Calculated properties

SiGe (Pmma), Ta substituting for Si, 1 in 16 by PBEsol → calculated energy of the lowest unoccupied state relative to the highest occupied state 0.000 eV
Al8P4Sb3As (R3m), neutral vacant Sb site, periodic cell with 32 atoms by HSE06 → calculated energy of the lowest unoccupied state relative to the highest occupied state 0.000 eV
In3As2Sb (Cm), Cd substituting for In (site 4 of 6), 16.7% Cd by PBE → calculated energy of the lowest unoccupied state relative to the highest occupied state 0.000 eV
TaNb5N6 (Pmm2), F substituting for N (site 4 of 4), substitution level 1/12 by mBJ → calculated energy of the lowest unoccupied state relative to the highest occupied state 0.000 eV
Li2CdMn3O8 (R-3m), neutral Mn self-interstitial, periodic cell with 28 atoms by PBE0 → calculated energy of the lowest unoccupied state relative to the highest occupied state 2.130 eV, net spin magnetisation per cell 25 μ_B, maximum site-projected spin moment 4.195 μ_B
kesterite-type Cu2ZnSnSe4, neutral vacant Cu site (site 2 of 2), periodic cell with 32 atoms by PBE+D3(BJ) → calculated energy of the lowest unoccupied state relative to the highest occupied state 0.000 eV
In2GaAlAs4 (R3m), Ge substituting for In (site 2 of 2), dopant: Ge, 12.5% by r2SCAN → calculated energy of the lowest unoccupied state relative to the highest occupied state 0.000 eV
Y2Sc2AlN5 (Cm), neutral vacant N site (next to 1 Al), periodic cell with 30 atoms by mBJ → calculated energy of the lowest unoccupied state relative to the highest occupied state 0.000 eV
NiSi3P4 (Fmm2), As substituting for Si (site 2 of 2), +0.75% biaxial strain in the (110) plane, 1/12 doping by PBE → calculated energy of the lowest unoccupied state relative to the highest occupied state 0.000 eV
Al4AsP3 (P-43m), neutral As self-interstitial, periodic cell with 32 atoms by r2SCAN → calculated energy of the lowest unoccupied state relative to the highest occupied state 0.000 eV
In2AlP2Sb (P3m1) by PBE+D3(BJ) → calculated energy of the lowest unoccupied state relative to the highest occupied state 0.000 eV
Ge3Si (P-6m2), neutral vacant Si site, periodic cell with 32 atoms by PBEsol → calculated energy of the lowest unoccupied state relative to the highest occupied state 0.000 eV
PbAl2SnO6 (R3) by HSE06@PBE → calculated energy of the lowest unoccupied state relative to the highest occupied state 2.309 eV
InAlGaBP4 (Pm), Cd substituting for In, 1 in 4 by LDA → calculated energy of the lowest unoccupied state relative to the highest occupied state 0.000 eV
Hf4SSe6Te (Pm), Cl substituting for Se (site 4 of 6), substitution level 1/12 by LDA → calculated energy of the lowest unoccupied state relative to the highest occupied state 0.000 eV
GeSiS4 (I-4), P substituting for S, substitution level 1/20 by HSE06@PBE → calculated energy of the lowest unoccupied state relative to the highest occupied state 1.720 eV, net spin magnetisation per cell 1 μ_B, maximum site-projected spin moment 0.284 μ_B
Bi3SbTe6 (Cm), As substituting for Te (site 1 of 6), substitution level 1/18 by PBE+D3(BJ) → calculated energy of the lowest unoccupied state relative to the highest occupied state 0.000 eV
zinc-blende InAs (F-43m), neutral Cu interstitial, 32-atom cell by r²SCAN+D4 → calculated energy of the lowest unoccupied state relative to the highest occupied state 0.000 eV
WMoS2Te2 (P3m1), Sb substituting for W, substitution level 1/4 by PBE → calculated energy of the lowest unoccupied state relative to the highest occupied state 0.000 eV
B2NAs (P-4m2), Te substituting for As, substitution level 1/8 by r2SCAN → calculated energy of the lowest unoccupied state relative to the highest occupied state 0.000 eV
rhombohedral graphite (C), substitutional B, -0.75% biaxial strain in the (0001) plane, 1/32 doping by LDA → calculated energy of the lowest unoccupied state relative to the highest occupied state 0.000 eV
pyrochlore Cd2Sb2O7, neutral vacant Sb site, periodic cell with 44 atoms by PBEsol+D3(BJ) → calculated energy of the lowest unoccupied state relative to the highest occupied state 0.000 eV
SnGe7Si4 (P3m1), P substituting for Si (site 4 of 4), 1 in 12 by AM05 → calculated energy of the lowest unoccupied state relative to the highest occupied state 0.000 eV
MgZnO2 (Pm), Sn substituting for Mg (site 3 of 3), substitution level 1/6 by PBEsol → calculated energy of the lowest unoccupied state relative to the highest occupied state 0.444 eV